First-principles data

With PBEsol, we obtain for orthorhombic PtLi (space group Pmmn, no. 59) (at the lattice parameters of PtPd) a S-wave velocity of the polycrystalline material of 1.686 km/s and a Debye temperature derived from elastic moduli of 228.0 K.